DFT results

According to PET-OMat-S (machine-learned potential), Ce2MnCuSi4 (space group Amm2) (remark: without LO-TO splitting) has a highest optical phonon frequency at Γ of 388 1/cm.
At the DFT (r2SCAN) level, GaBN2 (space group P-4m2) (+1% uniaxial deformation along [110]) shows a V/N of 8 Å^3/atom.
According to DFT-PBEsol, Ca3Cu7MgZn (space group R-3m) (ordered, space group R-3m, 100% unlike pairs) has a polycrystalline P-wave velocity of 4.482 km/s, an aggregate shear-wave velocity V_S of 2.192 km/s and a Debye characteristic temperature from elastic data of 288.1 K.
At the DFT (LDA) level, AuHg2AlS4 (space group I-42m) (remark: doubtful: it includes the strain energy of another functional's geometry) shows a heat of formation of -0.5 eV/atom.